Calculated properties

When ZnSiN2 (R3m) (-0.75% biaxial strain in the (0001) plane) is calculated with SevenNet-l3i5+D3(BJ) (machine-learned potential), the E_strain is 1.510 meV atom⁻¹ and the mean in-plane normal stress in the tension-positive convention is -3.107 GPa.
We ran PBEsol+D3 on hexagonal lithium phosphide (P6₃/mmc, hexagonal) ((0001) plane strained biaxially by -1%) and found that its E_strain is 1.220 meV atom⁻¹ and its mean in-plane normal stress in the tension-positive convention is -1.417 GPa.